vacancy on the Si site near the SiO2-on-4H-SiC(11-20) interface, on the 4H-SiC side, 2.3 Å from interface 1, site with 4 C nearest neighbors
functional: DFT-HSE06
remark: one site in one model
net spin moment (charge state -3): 1 μB
shortest distance across the vacancy, C-C (charge state -3): 3.26 Å
largest Hirshfeld spin of one atom, on C (charge state -3): 0.56 μB

HfO2 (amorphous) contacted on both sides by Ti3AlC(001), O atom (bonded to 1 Ti at 2.04 Å and 2 Hf at 2.04 to 2.08 Å; 2.4 Å from the defect's centre; 2.2 Å into the amorphous HfO2 from the electrode's outer plane) at interstitial H (0.9 Å outside the electrode's outer plane) in a stack
functional: LAK ΔSCF on r2SCAN geometries
remark: atoms' shifts narrowly missed their lab check; one small model of the interface; the stack's own moments are left out
core-level O 1s binding-energy shift (relative to the same atom without the defect): -0.19 eV

the reaction Ru(CH2CHCHCH2)(PhEt)* → Ru(cyclo[C(CH2CH2)CHCHCHCHCH])(CH2CHCHCH2)* + H* on Ru(10-15) precovered with 5.9 O per nm², 1.69 nm² cell, PhEt: ethylbenzene
functional: harmonic transition-state theory on optB88-vdW//rev-vdW-DF2
remark: the same calculation in rev-vdW-DF2 missed its lab check on clean surfaces' barriers; the layer rearranges into a higher form than its reference, and a lower one may exist; the search may have missed a lower arrangement of the layer; may be too fast, as any rise to the separated fragments isn't counted
log10 of the forward rate constant in s⁻¹ (200 °C): 5.4
log10 of the forward rate constant in s⁻¹ (300 °C): 6.5
log10 of the forward rate constant in s⁻¹ (400 °C): 7.2
log10 of the reaction probability per collision from the gas (300 °C, if the layer doesn't block it): 0.0

a single Pd adatom at an A step (with a square microfacet) of Pt(111)
functional: r2SCAN+rVV10
remark: the slab's magnetism may be an artefact
energy at the step's foot relative to the terrace: -0.836 eV

a-In-Ga-O (cation ratio In:Ga = 3:1), In atom (with a share of the trapped electrons; neighbours O at 2.13, 2.16, 2.22 and 2.23 Å; nearest metal Ga at 2.68 Å; 1.6 Å from the defect) at an O vacancy (charge 0; the missing O was bonded to 2 In and 1 Ga; nearest metals In at 1.6 Å, Ga at 1.6 Å, In at 2.3 Å, In at 3.2 Å and Ga at 3.5 Å)
functional: HSE06 ΔSCF on r2SCAN geometries
remark: not checked against measurements; a learned potential made the glass
core-level In 3d binding-energy shift (relative to its element's mean in the defect-free film): 0.15 eV

SiO2 (amorphous, dried, strained and exposed Si, free OH: 1.4/nm²), Mo atom (bonded to 12 C, and to Si of the surface) of intact adsorbed Mo(C6H6)2, at a coverage of 0.69/nm²
functional: PBEsol ΔSCF on r2SCAN+rVV10 geometries
remark: its lab check passed, but had no case like this; one small patch, and a learned potential made the glass; the surface is metastable, as it has a lower form; its calibration, in a metal, may not carry over; less sure for a transition metal in a compound
core-level Mo 3d5/2 binding energy (from the vacuum level of the adsorbate-free surface, calibrated to one measured line): 234.31 eV

a-In-Zn-O (cation ratio In:Zn = 1:1), O atom (bonded to 3 In and 1 Zn; 3.00 Å from the defect) at an O vacancy (charge 0; the missing O was bonded to 2 In and 2 Zn; nearest metals Zn at 1.7 Å, In at 1.8 Å, In at 2.1 Å, Zn at 2.3 Å and Zn at 3.0 Å)
functional: HSE06 on r2SCAN geometries
remark: such values missed their lab check; a learned potential made the glass
quadrupole coupling C_Q of ¹⁷O: -1.93 MHz

MgZnO2 (Pmc21) with Ta replacing 6.25% of the Mg atoms, i.e. 1.3×10²¹ Ta atoms per cm³, ordered alloy, periodic array of neutral dopants, at the undoped r2SCAN lattice, third-lowest competing form, site symmetry m
functional: DFT-r2SCAN
remark: not checked against measurements
energy relative to the preferred form with site symmetry 1: 0.57 eV
mean nearest-neighbor distance of Ta: 2.032 Å
shortest nearest-neighbor distance of Ta: 2.003 Å
longest nearest-neighbor distance of Ta: 2.116 Å
displacement of Ta from the lattice site: 0.34 Å
magnetic moment per dopant: 1.8 μB